Calculated properties

Compound	Symmetry	Functional	Result
monoclinic WTaMoCo5	Cm, #8	r2SCAN meta-GGA	cell volume per atom 12.3 Å³ per atom
orthorhombic V3C	Pnma, #62	r2SCAN meta-GGA	density 6.263 g/cm3; mean nearest-neighbour distance 2.129 Å; cell parameter a 5.468 Å; length of lattice vector b 6.588 Å; unit-cell edge length c 4.853 Å; shortest interatomic distance involving V 2.092 Å